Ru(0001), with a quarter layer of O in hcp hollows (2×2), reaction MoCl5 → MoCl4* + Cl* at a full inhibitor layer of (dimethylamino)trimethylsilane (bound by SiMe3(NMe2) → SiC3H9* + C2H6N*; 1.1 per nm²), 1.76 nm² cell, gas at 10 Pa by transition-state theory on r²SCAN+rVV10 (remark: not checked against measurements; the inhibitors move aside, over an unknown barrier; the product can fall back, so it assumes a further step that takes 1 s; with estimated vibrations) -> log10 of the net rate per site in s⁻¹ at 250 °C, ignoring competing reactions 4.1, log10 of the net rate per site in s⁻¹ at 400 °C, ignoring competing reactions 3.8, log10 of the net rate per site in s⁻¹ at 550 °C, ignoring competing reactions 3.4
TiN(111), with a full layer of NH in the places of the next N, reaction N-H* + Hf(NEtMe)4 → N-Hf(NEtMe)3* + HNEtMe (Hf(NEtMe)4 = tetrakis(ethylmethylamido)hafnium), 1.47 nm² cell, gas at 10 Pa by transition-state theory on r²SCAN+rVV10 (remark: this method missed its lab check on sticking probabilities; from a constrained structure, not a true saddle; with estimated vibrations) -> log10 of the net rate per site in s⁻¹ at 150 °C, ignoring competing reactions -9.4, log10 of the net rate per site in s⁻¹ at 250 °C, ignoring competing reactions -9.0, log10 of the net rate per site in s⁻¹ at 350 °C, ignoring competing reactions -8.7, log10 of the net rate per site in s⁻¹ at 450 °C, ignoring competing reactions -8.5
tungsten (110) surface with an ordered (2×1) oxygen adlayer in three-fold hollows at half-monolayer coverage, reaction Ru(tmm)(CO)3 → Ru(tmm)(CO)2* + CO* (Ru(tmm)(CO)3 = tricarbonyl(trimethylenemethane)ruthenium), 1.13 nm² cell, gas at 10 Pa by transition-state theory on r²SCAN+rVV10 (remark: this method missed its lab check on sticking probabilities; a bond of the adsorbed molecule is much longer than in the gas; a lower path may exist; a lower, reacted state exists; the product can fall back, so it assumes a further step that takes 1 s; the saddle may be that of another motion) -> log10 of the net rate per site in s⁻¹ at 150 °C, ignoring competing reactions 1.4, log10 of the net rate per site in s⁻¹ at 250 °C, ignoring competing reactions -1.8, log10 of the net rate per site in s⁻¹ at 350 °C, ignoring competing reactions -4.0, log10 of the net rate per site in s⁻¹ at 450 °C, ignoring competing reactions -5.5
amorphous SiO2 with 4.1 OH/nm², reaction O-H* + MoCl5 → O-MoCl4* + HCl at a full inhibitor layer of octylphosphonic acid (bound by OctPO3H2 + OH* → PC8H18O3* + H2O; 4.1 per nm²), less one molecule per cell,, 1.45 nm² cell, gas at 10 Pa by transition-state theory on optB88-vdW//r²SCAN+rVV10 (remark: not checked against measurements; an unconfirmed saddle; one patch of a glass that a learned potential made; the reference layer relaxed to a lower form; the separated products may be too high; the slab has a lower form; with estimated vibrations) -> log10 of the net rate per site in s⁻¹ at 250 °C, ignoring competing reactions -4.1, log10 of the net rate per site in s⁻¹ at 400 °C, ignoring competing reactions -3.5, log10 of the net rate per site in s⁻¹ at 550 °C, ignoring competing reactions -3.0
amorphous HfO2 with 6.7 OH per nm², carrying the product of O-H* + RuCpEt(CO)2 → O-RuEt(CO)2* + CpH, reaction RuEt(CO)2* + H2 → RuH(CO)2* + C2H6, 1.19 nm² cell, gas at 10 Pa by transition-state theory on optB88-vdW//r²SCAN+rVV10 (remark: not checked against measurements; one patch of a glass that a learned potential made; the precursor's own reaction is doubtful) -> log10 of the net rate per site in s⁻¹ at 150 °C, ignoring competing reactions -4.5, log10 of the net rate per site in s⁻¹ at 250 °C, ignoring competing reactions -3.1, log10 of the net rate per site in s⁻¹ at 350 °C, ignoring competing reactions -2.1, log10 of the net rate per site in s⁻¹ at 450 °C, ignoring competing reactions -1.4
bare Cu(111) slab, reaction Ru(tmm)(CO)3 → Ru(tmm)(CO)2* + CO* (Ru(tmm)(CO)3 = tricarbonyl(trimethylenemethane)ruthenium) at a full inhibitor layer of 1-hexene (bound by BuCHCH2 → C6H11* + ½ H2; 2.7 per nm²), 1.48 nm² cell, gas at 10 Pa by transition-state theory on r²SCAN+rVV10 (remark: not checked against measurements; from a constrained structure, not a true saddle; the inhibitors move aside, over an unknown barrier; the product can fall back, so it assumes a further step that takes 1 s; the top may be a constrained point on the way into the layer; with estimated vibrations) -> log10 of the net rate per site in s⁻¹ at 150 °C, ignoring competing reactions -7.2, log10 of the net rate per site in s⁻¹ at 250 °C, ignoring competing reactions -8.4, log10 of the net rate per site in s⁻¹ at 350 °C, ignoring competing reactions -9.1